First-principles data

[DFT (PBEsol)] hydroxylated (101) face of α-cristobalite SiO2 with 4.9 OH nm⁻² present as single silanols, band of the rock of CH3 bonded to N (the 2nd highest in wavenumber of 3 such; 3 modes per cell) at the reacting site after the step La-O-H* + Hf(NMe2)4 → La-O-Hf(NMe2)3* + HNMe2 (earlier: LaCp3 binds at O-H and loses Cp as CpH, then H2O replaces the grafted group's Cp with OH, releasing CpH (twice)), in-plane cell area of 1.6 nm² (remark: not checked against measurements; another conformer than in r2SCAN+rVV10; other bonds also changed, which the equation doesn't show; the product may have lower forms): infrared intensity (per cell, field normal to the surface) = 1.6 km/mol
[DFT (PBEsol)] aminated monoclinic HfO2(001), with 3.8 bridging NH2 and 3.8 bridging OH per nm², band of the O-H stretch of hydrogen-bonded OH bonded to two Hf (3 modes per cell) at the reacting site before the step N-H* + HfCl4 → N-HfCl3* + HCl, 1.1 nm² cell (remark: not checked against measurements; rough, from few k-points): infrared intensity (per cell, summed over both in-plane directions) = 7800 km/mol
[DFT (PBEsol)] pristine Si(001)(2×1), band of the Ge-N stretch of NH2 bonded to Ge (mixed with the wag of NH2 bonded to Ge; one mode per cell) at the reacting site after the step NH3(g) → NH2* + H* (at neighbouring atoms of two dimers in one row (bare Ge and bare Ge)), in-plane cell area of 2.4 nm² (remark: not checked against measurements; the product may have lower forms): infrared intensity (per cell, field normal to the surface) = 48 km/mol
[DFT (PBEsol)] a-InGaZnO4 terminated by OH at an areal density of 6.9 nm⁻², band of the rock of SiH2 bonded to two O (mixed with the skeletal bend at SiH2 bonded to two O; one mode per cell) at the reacting site after the step O-H* + O-SiH2(NHtBu)* → (O)2SiH2* + tBuNH2 (earlier: SiH2(NHtBu)2 binds at O-H and loses NHtBu as tBuNH2), in-plane cell area of 1.2 nm² (remark: not checked against measurements; one small patch, and a learned potential made the glass; the product may have lower forms): infrared intensity (per cell, field normal to the surface) = 24 km/mol
[rev-vdW-DF2] bare Mo(110), band of the wag of CH2 bonded to C and two Mo (mixed with the wag of CH2 bonded to C and three Mo; one mode per cell) at the reacting site after the step Et* → CH2=CH2* + H* (earlier: Et is adsorbed alone), 1.1 nm² cell (remark: not checked against measurements; the product may have lower forms): infrared intensity (per cell, field normal to the surface) = 3.1 km/mol
[rev-vdW-DF2] β-Si3N4(0001) with NH2 and NH coverages of 6.0 and 6.0 nm⁻², band of the Si-N stretch of NH2 bonded to Si (mixed with the motion of the slab's own bonds; 7 modes per cell) at the reacting site before the step N-H* + MoCl5 → N-MoCl4* + HCl, in-plane cell area of 1.5 nm² (remark: not checked against measurements): infrared intensity (per cell, field normal to the surface) = 140 km/mol
[rev-vdW-DF2] Ru(0001) with 0.25 ML of O in hcp hollows, (2×2), band of the symmetric Ru-F stretch of F bonded to two Ru (one mode per cell) at the reacting site after the step WF6 → WF5* + F*, in-plane cell area of 1.0 nm² (remark: not checked against measurements; the product may have lower forms): infrared intensity (per cell, field normal to the surface) = 3.5 km/mol
[DFT (PBEsol)] hydroxylated α-Al2O3(0001), with 15.3 bridging OH per nm², band of the C-C stretch of CH bonded to two C (mixed with the bend of CH bonded to two C; the highest in wavenumber of 3 such; 2 modes per cell) at the reacting site after the step O-H* + SiPh(OMe)3 → O-SiPh(OMe)2* + MeOH, 1.4 nm² cell (remark: not checked against measurements; the product may have lower forms): infrared intensity (per cell, field normal to the surface) = 0.3 km/mol